{"formula": "clean AlN(10-10)", "case": "band of the N-H stretch of weakly hydrogen-bonded NH2 bonded to Al and N (one mode per cell) at the reacting site after the step N2H4(g) → N2H3* + H* (at two bonded surface atoms (bare Al and bare N)), cell covering 1.2 square nanometres", "xc": "r2SCAN+rVV10", "remark": "the product may have lower forms; rough for a hydrogen-bonded group", "anharmonic wavenumber estimated from a Morse potential [cm^-1]": 3031}
{"formula": "a free-standing (101) film of 8 cation layers cut from polar orthorhombic (Pca21) ZrO2", "case": "polar axis c, with 4 H2O taken up on each face per 37 Å² cell", "xc": "r2SCAN+rVV10", "remark": "not checked against measurements; it may have no barrier to the lower form; some molecules are loosely bound and turn easily; sensitive to the arrangement of H; only metastable; the k-mesh can miss a band edge", "IE (positive polar face) [eV]": 3.96, "ionisation potential at the negatively polarised face [eV]": 6.86, "EA of the positively polarized surface [eV]": 0.76, "χ (P⁻ surface) [eV]": 3.66, "theoretical energy gap (counting any surface states) [eV]": 3.20}